First-principles data

crystal, case, method, remark, lg(k_fwd/s⁻¹) at 200 °C, lg(k_fwd/s⁻¹) at 300 °C, lg(k_fwd/s⁻¹) at 400 °C, "log10 k_b (s⁻¹ per site, unit coverages) at 300 °C"
dissociation of adsorbed MoO(acac) into adsorbed MoO and adsorbed acetylacetonate on the (110) surface of Mo, acac: acetylacetonate, harmonic transition-state theory on optB88-vdW//rev-vdW-DF2, "the same calculation in rev-vdW-DF2 missed its lab check on barriers; the barrier may be far too high, as the path may not begin at the reactant's lowest pose", 3.1, 4.8, 6.0, 8.9